Simulation summary

MACE-MPA-0 (machine-learned potential) predicts that trigonal Zn$_2$CdCu$_3$Te$_6$ [P3m1] has a formation energy of -0.24 eV per atom.
DFT (PBEsol) gives tetragonal SnHgCuAuS$_4$ [I-4] a formation energy of -0.23 eV per atom.
LAK predicts that trigonal ordered Cd$_{0.5}$Mg$_{0.5}$S$_{0.25}$Se$_{0.75}$ [P3m1] has a formation energy of -1.16 eV per atom.
SCAN predicts that tetragonal Pd$_6$MgSc [P4/mmm] (remark: doubtful: it includes the strain energy of another functional's geometry) has a formation energy of -0.70 eV per atom.
DFT (PBEsol) gives AgNiP [P-6m2] a formation energy of -0.08 eV per atom.
DFT-LDA predicts that trigonal NaRbAsH [P3m1] has a formation energy of -0.46 eV per atom.
HSE06+D3(BJ) gives CaHgAsCl [R-3m] a formation energy of -1.29 eV per atom.
r2SCAN+SOC gives Ga4Al2N4SbP [Cm] a formation energy of -0.41 eV per atom.